At the DFT-r2SCAN level, SrZn2Sb2 in Pnma (temperature: 300, carriers: electrons, doping: 19) shows a mobility of electrons at 300 K by AMSET along the second-best axis of 186 cm²/(V s), a share of polar phonons in the pure crystal's scattering of electrons at 300 K of 90 %, a rate at which polar phonons scatter electrons in the pure crystal at 300 K of 35.9 per ps, a mobility with 10¹⁹ electrons per cm³ at 300 K by AMSET of 157 cm²/(V s), a conductivity with 10¹⁹ electrons per cm³ at 300 K by AMSET of 251 S/cm and a peak power factor with electrons at 300 K by AMSET along the best axis of 42.3 μW/(cm K²). According to DFT-r2SCAN, orthorhombic In2S3 in No. 70 (temperature: 300, carriers: electrons, doping: 19) has a mobility of electrons at 300 K by AMSET along the second-best axis of 30 cm²/(V s), a share of polar phonons in the pure crystal's scattering of electrons at 300 K of 99 %, a rate at which polar phonons scatter electrons in the pure crystal at 300 K of 127.7 per ps, a mobility with 10¹⁹ electrons per cm³ at 300 K by AMSET of 18 cm²/(V s), a conductivity with 10¹⁹ electrons per cm³ at 300 K by AMSET of 30 S/cm and a peak power factor with electrons at 300 K by AMSET along the best axis of 8.0 μW/(cm K²). According to DFT-r2SCAN, trigonal Hf3Se4Te2 in No. 157 (temperature: 300, carriers: electrons, doping: 19) has a mobility of electrons at 300 K by AMSET along the second-best axis of 77 cm²/(V s), a share of polar phonons in the pure crystal's scattering of electrons at 300 K of 96 %, a rate at which polar phonons scatter electrons in the pure crystal at 300 K of 60.0 per ps, a mobility with 10¹⁹ electrons per cm³ at 300 K by AMSET of 63 cm²/(V s), a conductivity with 10¹⁹ electrons per cm³ at 300 K by AMSET of 109 S/cm and a peak power factor with electrons at 300 K by AMSET along the best axis of 69.3 μW/(cm K²). At the DFT-r2SCAN level, hexagonal BIn3O6 in No. 176 (temperature: 300, carriers: electrons, doping: 19) shows a mobility of electrons at 300 K by AMSET along the second-best axis of 78 cm²/(V s), a share of polar phonons in the pure crystal's scattering of electrons at 300 K of 98 %, a rate at which polar phonons scatter electrons in the pure crystal at 300 K of 74.5 per ps, a mobility with 10¹⁹ electrons per cm³ at 300 K by AMSET of 100 cm²/(V s), a conductivity with 10¹⁹ electrons per cm³ at 300 K by AMSET of 159 S/cm and a peak power factor with electrons at 300 K by AMSET along the best axis of 3.2 μW/(cm K²). At the DFT-r2SCAN level, cubic Hf3N4 in I-43d (temperature: 300, carriers: electrons, doping: 19) shows a mobility of electrons at 300 K by AMSET along the second-best axis of 304 cm²/(V s), a share of polar phonons in the pure crystal's scattering of electrons at 300 K of 95 %, a rate at which polar phonons scatter electrons in the pure crystal at 300 K of 13.3 per ps, a mobility with 10¹⁹ electrons per cm³ at 300 K by AMSET of 275 cm²/(V s), a conductivity with 10¹⁹ electrons per cm³ at 300 K by AMSET of 440 S/cm and a peak power factor with electrons at 300 K by AMSET along the best axis of 17.0 μW/(cm K²). According to DFT-r2SCAN, orthorhombic N3VZn2 in No. 36 (temperature: 300, carriers: electrons, doping: 19) has a mobility of electrons at 300 K by AMSET along the second-best axis of 102 cm²/(V s), a share of polar phonons in the pure crystal's scattering of electrons at 300 K of 95 %, a rate at which polar phonons scatter electrons in the pure crystal at 300 K of 17.8 per ps, a mobility with 10¹⁹ electrons per cm³ at 300 K by AMSET of 66 cm²/(V s), a conductivity with 10¹⁹ electrons per cm³ at 300 K by AMSET of 106 S/cm and a peak power factor with electrons at 300 K by AMSET along the best axis of 10.0 μW/(cm K²).